| compound | space group | method | spectral reflectance at 589 nm [%] | optical constant n at 589 nm |
|---|---|---|---|---|
| NaAg₃Al₂B₂S₈ | C2 | HSE06+BSE | 20.02 | 2.620 |